DFT results

[MACE-MPA-0 (machine-learned potential)] Na2Bi2SO3 in Imm2, at 4 GPa: volume = 19 Å³/atom
[DFT-PBE] RbCuMnN2 in No. 115, at p = 3 GPa: volume = 16 Å³/atom